DFT results

NaAuTe in No. 194
functional: B3LYP
calculated smallest direct gap: 0.584 eV